First-principles data

Ni5PtSi3 (Amm2) | MACE-MPA-0 (machine-learned potential) (remark: doubtful: it relaxed to a cell whose proportions differ from the given one's by over 8%) | transverse speed of sound in a polycrystal: 2.356 km/s | elastic Debye temperature: 346.0 K